The etch step (*Si)(*SiH)2Si• + COF2(g) → (*Si)(*SiH)2SiF + COF(g) (the dangling bond taking F from COF2) on H/Si(110) at a coverage of one H on every top-layer Si atom (1.25 nm² cell) was studied in HSE06-D3(BJ)//r²SCAN+rVV10 (remark: its k-points omit Γ, so the gap may be too wide), where its lowest unoccupied level of the slab (after the step, with any gaseous product gone, relative to vacuum) equals -3.18 eV.